1. In2Al4P3As3 (space group P3m1): PET-OMAD-S (machine-learned potential) average volume per atom 23.3 Å³/atom
2. ZrCuIn (space group F-43m): HSEsol average volume per atom 19.3 Å³/atom
3. GaSbTeO6 (space group P312): MACE-MPA-0 (machine-learned potential) average volume per atom 15.4 Å³/atom
4. Cu<sub>2</sub>CdSnSSe<sub>3</sub> (space group Cm), [010] axis strained uniaxially by +1%: hybrid DFT (HSE06) average volume per atom 24.1 Å³/atom
5. CaZrGeO<sub>5</sub> (space group C2/c): DFT-PBEsol average volume per atom 13.3 Å³/atom
6. CsAg<sub>2</sub>Cl<sub>3</sub> (space group Immm): DFT (r2SCAN) average volume per atom 28.4 Å³/atom
7. KAgZn<sub>3</sub>S<sub>2</sub>O<sub>2</sub> (space group Cm): DFT (r2SCAN) average volume per atom 16.9 Å³/atom
8. BaPdAsO<sub>6</sub> (space group P312): r²SCAN+rVV10 average volume per atom 14.2 Å³/atom